Formula & Space group & Method & Result \\
\hline
monoclinic RbLiNpSe₃ & P2₁/m, monoclinic & r2SCAN+rVV10 & formation energy -1.6 eV/atom \\
hexagonal ordered Ba₀.₅Sr₀.₅ & P6̄m2, hexagonal & r²SCAN & plasma frequency 1.45 eV; rms Fermi velocity 3.21 ×10⁵ m/s; resistivity times mean free path 85.8 ×10⁻¹⁶ Ω m²; lowest plasma frequency 1.29 eV; highest plasma frequency 1.72 eV; resistivity times mean free path along best axis 64.8 ×10⁻¹⁶ Ω m² \\
tetragonal Tl₂Ra₃O₆ & I4/mmm, tetragonal & r²SCAN & mean Bader charge (Tl) 1.42 e; mean Bader charge (Ra) 1.60 e; mean Bader charge (O) -1.27 e \\
C8H12Cl4N4Sn & P21/c & r2SCAN+rVV10 & energy above hull 279 meV/atom; cohesive energy 4.28 eV/atom; density 2.12 g/cm³; formation energy with spin-orbit coupling -0.224 eV/atom \\
hexagonal Sc₆CoSb₂ & P6̄2m, hexagonal & r²SCAN & log moment slope with log volume 0.67; hydrostatic bulk modulus 77.7 GPa \\
orthorhombic ordered Ba₀.₅Ca₁.₅Ge & Pmc2₁, orthorhombic & r2SCAN shifted to the HSE06 gap & refractive index at long wavelengths 3.64; electronic permittivity 13.2; refractive index at 589 nm 4.34; birefringence at long wavelengths 0.045; birefringence at 589 nm 0.855; onset of direct absorption at 1 per μm 0.77 eV \\
monoclinic SrCuMnS₃ & P2₁/m, monoclinic & r²SCAN & density 4.35 g/cm³ \\
orthorhombic KCeAgS₃ & Cmcm, orthorhombic & r2SCAN+rVV10 & bulk over shear modulus 1.70; longitudinal sound speed 3.82 km/s; transverse sound speed 2.19 km/s; mean sound speed 2.44 km/s; Debye temperature 249 K; minimum lattice thermal conductivity 0.54 W/(m K) \\